formula	space group	system	functional	result
Mn2CoNi	Pmmm	-	DFT-LDA	near-Fermi-level density of states (DOS, window half-width ≈ 0.4 eV) 1.335 states/eV per atom; max. atomic spin moment ms 1.940 Bohr magnetons
TiTaSi4	Pmma	-	DFT (PBE)	near-Fermi-level density of states (DOS, window half-width ≈ 0.4 eV) 0.364 states/eV per atom
Ti2CoPtSi2	P21/m	under uniaxial strain of +1.2% in the [100] direction	DFT (PBE)	near-Fermi-level density of states (DOS, window half-width ≈ 0.4 eV) 0.646 states/eV per atom
ordered Ta0.75Nb0.25Ni2	P3m1	applied [0001]–[1-100] shear of +4.5%	AM05	near-Fermi-level density of states (DOS, window half-width ≈ 0.4 eV) 1.272 states/eV per atom
ordered In0.25Ga0.75Sb0.5P1.5	P-4m2	-	MS2	near-Fermi-level density of states (DOS, window half-width ≈ 0.4 eV) 0.379 states/eV per atom
Sb2PI	P3m1	at 6 GPa	optB86b-vdW	near-Fermi-level density of states (DOS, window half-width ≈ 0.4 eV) 0.389 states/eV per atom
Cu6STe5	Pmm2	biaxial ε∥ = +0.5%, (001) plane	PBE+D3(BJ)	near-Fermi-level density of states (DOS, window half-width ≈ 0.4 eV) 0.494 states/eV per atom; E_strained − E_unstrained 0.227 meV/atom; mean in-plane normal stress in the tension-positive convention 0.354 GPa
TaSiC2	P3m1	P3m1 ordering, 25% unlike pairs	DFT (PBE)	near-Fermi-level density of states (DOS, window half-width ≈ 0.4 eV) 0.258 states/eV per atom
CrVO4-type FePO4	-	spin polarization neglected	r2SCAN meta-GGA	near-Fermi-level density of states (DOS, window half-width ≈ 0.4 eV) 0.778 states/eV per atom; energy difference E − E(FM start) 1695 meV per Fe atom
Zr5AsPTe4	R3m	-	DFT-LDA	near-Fermi-level density of states (DOS, window half-width ≈ 0.4 eV) 0.334 states/eV per atom
Mo3ReS8	Imm2	+2% biaxial strain in the (010) plane, other dimensions held	rev-vdW-DF2	near-Fermi-level density of states (DOS, window half-width ≈ 0.4 eV) 0.332 states/eV per atom; E_strained − E_unstrained 8.814 meV/atom; mean in-plane normal stress in the tension-positive convention 3.969 GPa
ordered W0.75Mo0.25Si2	P2/m	under uniaxial strain of +0.8% in the [001] direction	DFT (PBE)	near-Fermi-level density of states (DOS, window half-width ≈ 0.4 eV) 0.129 states/eV per atom
Hf2ZrC3	Cmcm	-2.4% biaxial strain in the (001) plane, other dimensions held	DFT (PBE)	near-Fermi-level density of states (DOS, window half-width ≈ 0.4 eV) 0.137 states/eV per atom; E_strained − E_unstrained 30.68 meV/atom; mean in-plane normal stress in the tension-positive convention -16.75 GPa
NbWZr2Se8	P3m1	P = 6 GPa	PBE+D3(BJ)	near-Fermi-level density of states (DOS, window half-width ≈ 0.4 eV) 0.409 states/eV per atom
ordered NbMoSe3.5Te0.5	P3m1	-	r²SCAN+rVV10	near-Fermi-level density of states (DOS, window half-width ≈ 0.4 eV) 0.373 states/eV per atom
La2Ru6InSi3	Pmm2	-1.5% uniaxial strain along [001]	DFT (PBEsol)	near-Fermi-level density of states (DOS, window half-width ≈ 0.4 eV) 0.823 states/eV per atom; uniaxial stress (tension positive) -1.707 GPa